{"formula": "Sc5Pt4Sn (101)", "sg": "No. 123", "case": "t_film = 12.8 Å", "xc": "PBEsol", "remark": "doubtful", "density of states within about 0.2 eV of the Fermi level [states/eV per atom]": 0.719}
{"formula": "CsVN2", "sg": "No. 227", "xc": "MACE-MPA-0 (machine-learned potential)", "formation energy [eV per atom]": -0.76}
{"formula": "Cs5Br3I2", "sg": "No. 12", "xc": "HSE06", "lattice constant a [Å]": 19.00, "lattice constant b [Å]": 5.227, "lattice constant c [Å]": 13.62}
{"formula": "SrLaCo", "sg": "No. 63", "xc": "PET-OMat-S (machine-learned potential)", "bulk modulus [GPa]": 14}
{"formula": "RuRh4Pt4 (100)", "sg": "No. 139", "case": "t_film = 4.1 Å", "xc": "HSE06", "density of states within about 0.2 eV of the Fermi level [states/eV per atom]": 1.246}
{"formula": "Hf2V3Fe", "sg": "R-3m", "case": "Sc substituting for Hf, 1 in 8", "xc": "optB88-vdW", "density of states within about 0.4 eV of the Fermi level [states/eV per atom]": 1.123}
{"formula": "thallium(I) trithiocarbonate", "sg": "No. 15", "xc": "LAK", "theoretical band gap [eV]": 2.14}
{"formula": "θ-alumina", "sg": "No. 12", "case": "Re at the Al position (4-fold site), Re doping level: 12.5%", "xc": "PBEsol+SOC", "net spin moment of the cell [μB]": 1.929, "largest spin moment on one atom [μB]": 1.538, "largest orbital moment on one atom, in size [μB]": 0.014}
{"formula": "K2NbCl6", "sg": "P4/mnc", "case": "neutral Nb vacancy, 36-atom cell", "xc": "PBEsol", "density of states within about 0.4 eV of the Fermi level [states/eV per atom]": 0.508}
{"formula": "Ge3AsO4F3", "sg": "R3", "xc": "r²SCAN+rVV10", "onset of strong absorption (10 per μm) [eV]": 4.443, "reflectance at 589 nm [%]": 9.943, "refractive index at 589 nm": 1.921, "extinction coefficient at 589 nm": 0.000, "refractive index at 193 nm": 2.083, "extinction coefficient at 193 nm": 0.778}
{"formula": "Mg3TiNi4 (110)", "sg": "No. 123", "case": "t_film = 6.3 Å", "xc": "HSE06", "theoretical band gap [eV]": 0.00}
{"formula": "Cd3SSeTe", "sg": "P63mc", "xc": "PET-OMAD-S (machine-learned potential)", "bulk modulus [GPa]": 49}
{"formula": "LaAuAl", "sg": "No. 44", "xc": "PBEsol", "density of states within about 0.2 eV of the Fermi level [states/eV per atom]": 0.645, "shear modulus (Hill average) [GPa]": 31.64, "Young's modulus (Hill average) [GPa]": 83.62, "Poisson's ratio (Hill average)": 0.321, "longitudinal speed of sound in a polycrystal [km/s]": 3.687, "transverse speed of sound in a polycrystal [km/s]": 1.892}
{"formula": "SrCaNI", "sg": "No. 160", "case": "neutral Sr vacancy defect, 28-atom supercell", "xc": "r2SCAN", "net spin moment of the cell [μB]": 2, "largest spin moment on one atom [μB]": 0.581}
{"formula": "Co2NiAl", "sg": "No. 123", "case": "neutral Ni vacancy defect, 32-atom supercell", "xc": "PBEsol", "density of states within about 0.4 eV of the Fermi level [states/eV per atom]": 1.183, "spin polarisation near the Fermi level [%]": -62.34, "net spin moment of the cell [μB]": 22.26, "largest spin moment on one atom [μB]": 1.352}
{"formula": "Rh6In3B2Sn2", "sg": "No. 189", "case": "neutral Sn on the In site, 26-atom supercell", "xc": "r²SCAN+SOC", "density of states within about 0.4 eV of the Fermi level [states/eV per atom]": 0.305}